rev-vdW-DF2 predicts that the reaction H2* → 2 H* on Ru(0001) precovered with 9.8 NH per nm² (1.02 nm² cell) (remark: the layer rearranges into a higher form than its reference, and a lower one may exist; getting through the layer probably has a higher barrier) has a H–H separation in the transition state of the bond undergoing scission of 1.06 Å, a ν_imag of the transition state (magnitude, slab frozen) of 591 cm⁻¹, a q_Bader(ads) at the TS of -0.15 e and a ZPE difference between transition state and initial state of -0.02 eV.